Simulation summary

Calculations on vanadium at the Hf position in TiZr$_3$Hf$_2$N$_6$ (#12) (1 in 6) with HSE06 (remark: doubtful) yield a net spin moment of the cell of 0.203 μB. Calculations on Al$_6$RuSi$_2$ (#189) with PBEsol yield a lowest optical phonon at the zone centre (negative if imaginary) of 134.1 cm⁻¹. With r2SCAN, we obtain for a (110)-cut slab of CrTa$_3$ (about 9 Å thick) a density of states within about 0.2 eV of the Fermi level of 0.964 states/eV per atom. Calculations on Cu3AgAl4O8 (R-3m) with HSE06 yield a volume of 10.2 Å³ per atom. Calculations on the (110) surface of Ru2Pt2NiAl5 (P4/mmm) (8.6 Å film) with HSE06 yield a density of states within about 0.2 eV of the Fermi level of 0.249 states/eV per atom. Calculations on N substituting for C (next to 3 Hf and 3 V) in Hf2VC3 (P-3m1) (1 in 12) with PBEsol yield a substitution energy of -1.89 eV. With r2SCAN, we obtain for the (010) surface of W7Ag (Cmmm) (8.9 Å film) a work function of 4.71 eV. Calculations on a neutral O vacancy (site 4 of 4) in MgCd3Zn2O6 (R3) (24-atom cell) with HSE06 yield a calculated widest gap near the Fermi level of 1.635 eV and a calculated gap between filled and empty levels of 1.635 eV.